Computed values

## silicon, complex of a substitutional platinum dopant and a substitutional sulfur dopant (Pt(Si)–S(Si)), charge +1, spin 1/2, about C1 symmetry, nucleus: Si with 4 Si at 2.35 to 2.37 Å, 3.86 Å from the atom with the most spin, mean of 2 alike
PBEsol on HSE06 geometries results
spin density integrated over the atom's Voronoi cell: 0.033 electrons

## aqueous ligand substitution [MoO(OH)3(H2O)] + C6H6O2 → [MoO(C6H4O2)(OH)(H2O)2] + H2O, ligand, in any protonation state: catecholate
r2SCAN-D4/SMD//B3LYP-D4 with 12 explicit outer waters results
remark: not checked against measurements, and ωB97M-V/SMD's mean absolute error on binding constants is 2.5 log units
log10(Keq) at T = 25 °C: 3.5